According to r2SCAN+rVV10, monoclinic Cl$_6$CuOs (C2/m, no. 12) has a formation energy of -0.71 eV/atom. According to DFT (r2SCAN), cubic Rh$_4$ScSr (F-43m, no. 216) has a formation energy of -0.44 eV/atom. At the DFT (r2SCAN) level, triclinic AlCa$_2$FO$_9$Si$_2$Ti (P-1, no. 2) shows a formation energy of -3.38 eV/atom. At the DFT (r2SCAN) level, triclinic Na$_2$NiS$_4$V (P-1, no. 2) shows a formation energy of -1.05 eV/atom. At the DFT (r2SCAN) level, monoclinic O$_{12}$Sb$_2$Zn$_7$ (C2/c, no. 15) shows a formation energy of -1.61 eV/atom. According to DFT (r2SCAN), orthorhombic AgYZr (Cmcm, no. 63) has a formation energy of -0.13 eV/atom. According to r2SCAN+rVV10, Ca2SbAs2 (P4/mbm) has a formation energy of -0.93 eV/atom. At the r2SCAN+rVV10 level, C9H12N2O4 (Cc) shows a formation energy of -0.37 eV/atom.